Sc2O2ClBr, Te substituting for Br in a sheet, 1 in 4 / r2SCAN+D3(BJ) (remark: doubtful) / ionization potential 6.51 eV
BaCaCdAsBi(110) surface [No. 36], film thickness 8.9 Å / LDA / ionization potential 3.56 eV
Sn2Te5(010) surface [No. 12], film thickness 6.4 Å / r2SCAN / ionization potential 4.47 eV
LiCN4H2O [No. 2], two-dimensional crystal, 2-layer slab / r2SCAN+D4 / ionization potential 5.98 eV
AlB2P2As(100) surface [No. 119], film thickness 8.6 Å / HSE12 / ionization potential 5.12 eV
Ag2MnCr2S6(010) surface [No. 12], film thickness 10.2 Å / HISS / ionization potential 6.05 eV
HgGa4Sb4Te(11-20) surface [No. 160], film thickness 8.7 Å / r2SCAN / ionization potential 4.89 eV
CdO [I4/m], (101) surface, 10.4 Å film / LAK / ionization potential 5.83 eV